Computed values

* hexagonal cadmium(II) sulfide: PBE lattice constant a 4.197 Å, lattice constant c 6.828 Å, density 4.607 g/cm³, mean distance to the nearest neighbour 2.565 Å, shortest distance between two atoms 2.565 Å [experimental value: a = 4.13, c = 6.74 Å (wurtzite, 300 K), density = 4.82 g/cm³ (greenockite, hexagonal)]
* B2 AgSc(110), 7.2 Å film: r²SCAN+rVV10 (remark: doubtful: it includes the strain energy of another functional's geometry) surface energy 1.43 J/m²